Simulation summary

r2SCAN+rVV10 predicts that Sc6GeTe5 [C2/m] has an elongation of the Wulff polyhedron of 1.02, a particle flatness (Wulff model) of 1.01, an area fraction of the dominant facet family in the Wulff shape of 60 %, a mean specific surface energy of the Wulff polyhedron of 0.645 J m⁻², a 5 nm particle formation energy of -1.168 eV per atom and a Wadell sphericity of the Wulff polyhedron of 0.83.